DFT results

Within DD-PBE0, Cd2CaLi2Te4 (C2/m, No. 12) is found to have a calculated band gap of 2.20 eV.
Within SevenNet-0 (machine-learned potential), CaH4O2Br2 (C2/m, No. 12) is found to have an energy of formation of -1.48 eV per atom.
RhRuP (F-43m, No. 216) was studied in DFT-LDA, where its density of states within about 0.2 eV of the Fermi level equals 0.942 states/eV per atom and its mean Fermi velocity equals 4.792 10⁵ m/s.
Within MACE-MPA-0 (machine-learned potential), ZrAl2BaO6 (P-3m1, No. 164) is found to have a lowest optical phonon at the zone centre (negative if imaginary) of 69.19 cm⁻¹.
Rh4Cr (I4/m, No. 87) (ε_[100] = -0.5%, uniaxial) was studied in r2SCAN meta-GGA, where its lattice constant c equals 3.813 Å, its density equals 11.31 g/cm³, its mean distance to the nearest neighbour equals 2.661 Å, its shortest distance from Cr to its first shell of neighbours equals 2.658 Å, its longest distance from Cr to its first shell of neighbours equals 2.691 Å and its mean transverse strain equals 0.153 %.
Bi4Se2S (R-3m) (at 1.5 GPa) was studied in HSE06+D3(BJ), where its volume equals 27.2 Å³ per atom.
Zn3CaBa2O3S3 (R3, No. 146) was studied in WC, where its mean electron mass equals 0.23 electron masses.
RuNaF6 (R-3, No. 148) was studied in HISS (remark: doubtful: it relaxed to a cell whose proportions differ from the given one's by over 8%), where its bulk modulus equals 4 GPa.
CaB2C2 (Pnnm) was studied in revTPSS, where its density of states within about 0.2 eV of the Fermi level equals 0.061 states/eV per atom.
SrCP2 (R-3m, No. 166) was studied in DFT-LDA, where its energy of formation equals 0.04 eV per atom.
Sn2HfS5Se (P3m1, No. 156) was studied in HSE06+D3(BJ), where its calculated band gap equals 1.21 eV.
MgCdCaSi2 (I-4m2, No. 119) was studied in GGA-PBEsol (remark: without LO-TO splitting), where its top optical phonon equals 423 cm⁻¹.
ZnCu2Hf3 (P4/mmm, No. 123) was studied in HSE06 hybrid DFT, where its calculated band gap equals 0.00 eV.
ZrBi2BaO6 (R-3, No. 148) was studied in M11-L, where its calculated band gap equals 2.91 eV.
CaLiAs (P-6m2, No. 187) was studied in GGA-PBEsol, where its density equals 3.218 g/cm³, its mean distance to the nearest neighbour equals 2.690 Å, its lattice constant a equals 4.239 Å, its lattice constant c equals 4.043 Å and its mean distance from the Ca site to its 12 nearest neighbours equals 3.174 Å.
LuY3O8 (Cm, No. 8) was studied in mTASK, where its calculated band gap equals 5.56 eV.